DFT results

DFT-r2SCAN predicts that Mn diffusion along the Σ19 (331)[1-10] symmetric tilt grain boundary in fcc Cu (remark: this method missed its lab check) has a migration barrier of the pair of substitutional Mn and a vacancy on Cu sites (along [1-10]) of 0.83 eV, a migration barrier of the pair of substitutional Mn and a vacancy on Cu sites (along [11-6]) of 1.05 eV, a migration barrier of the Mn interstitial or interstitialcy (along [1-10]) of 0.78 eV and a migration barrier of the Mn interstitial or interstitialcy (along [11-6]) of 1.13 eV.